DFT results

Within r²SCAN, MgPbBaF₆ [#63] is found to have a harmonic mean of the directional hole effective masses of 2.006 m0.

GeScGaTe₄ [#82] was studied in HSE, where its harmonic mean of the directional hole effective masses equals 0.566 m0.

Within r²SCAN+rVV10, ordered PbS₀.₂₅Se₀.₅Te₀.₂₅ [#123] is found to have a harmonic mean of the directional hole effective masses of 0.133 m0.

SnO₂ [#164] was studied in r²SCAN+D3(BJ) (remark: doubtful), where its harmonic mean of the directional hole effective masses equals 2.803 m0.

Within LDA, ordered PbS₀.₅Se₀.₂₅Te₀.₂₅ [#12] (remark: doubtful) is found to have a harmonic mean of the directional hole effective masses of 0.128 m0.

Within r²SCAN+D3(BJ), a sheet of ZnAs2F12 [P-1] (1 layer) (remark: doubtful) is found to have a harmonic mean of the directional hole effective masses of 6.202 m0.

BSb [#136] was studied in TASK, where its harmonic mean of the directional hole effective masses equals 0.236 m0.

Within HSE, PtPd₃O₂Cl₄ [#12] is found to have a harmonic mean of the directional hole effective masses of 1.608 m0 and a ΔE_mix vs. I41/amd Pd₂OCl₂ and I41/amd Pt₂OCl₂ of -1.267 meV atom⁻¹.

Within HISS, ZnGeSbP [#24] is found to have a harmonic mean of the directional hole effective masses of 0.176 m0 and a ΔE_mix vs. I4̄2d ZnGeP₂ and I4̄2d ZnGeSb₂ of 74.27 meV atom⁻¹.

Within rev-vdW-DF2, ordered Si₀.₅Ge₀.₅SSe [#4] (remark: doubtful) is found to have a harmonic mean of the directional hole effective masses of 1.600 m0.

Within LDA, a two-dimensional crystal of Ga₅InSe₅S [#8] (1L) (remark: doubtful) is found to have a harmonic mean of the directional hole effective masses of 2.975 m0.

BeMgSe₂ [#122] was studied in r²SCAN+D3(BJ), where its harmonic mean of the directional hole effective masses equals 0.566 m0.

ordered W₀.₅Mo₀.₅Te₂ [#35] was studied in HSE (remark: doubtful), where its harmonic mean of the directional hole effective masses equals 0.681 m0.

Within SOGGA, BiLiSrTe₃ [#11] is found to have a harmonic mean of the directional hole effective masses of 0.552 m0.

Within r²SCAN+D3(BJ), SrHgO₂ [#166] is found to have a harmonic mean of the directional hole effective masses of 1.261 m0.

Within LDA, PbInClI₂ [#63] is found to have a harmonic mean of the directional hole effective masses of 0.612 m0.

Within BEEF-vdW, ScSbTe₃ [#62] is found to have a harmonic mean of the directional hole effective masses of 0.795 m0.

Within mBEEF, Ge2SeTe [Pmc21] is found to have a harmonic mean of the directional hole effective masses of 0.531 m0.

As₂OSe₂ [#12] was studied in LDA (remark: doubtful), where its harmonic mean of the directional hole effective masses equals 0.627 m0.

Within r²SCAN, SnAg₂BeSe₄ [#82] is found to have a harmonic mean of the directional hole effective masses of 0.347 m0.

Within r²SCAN, TlHg₂CsTe₃Se [#1] (remark: doubtful) is found to have a harmonic mean of the directional hole effective masses of 1.729 m0.

V₂Ca₃O₈ [#12] was studied in r²SCAN, where its harmonic mean of the directional hole effective masses equals 2.353 m0.

Within MS0, a two-dimensional crystal of SnZrSSe₃ [#6] (1L) is found to have a harmonic mean of the directional hole effective masses of 0.293 m0.

Within GGA-PBEsol, ordered PtSn₀.₂₅Ge₀.₇₅Se [#1] (remark: doubtful: the gap is so narrow that the bands may be inverted) is found to have a harmonic mean of the directional hole effective masses of 0.292 m0.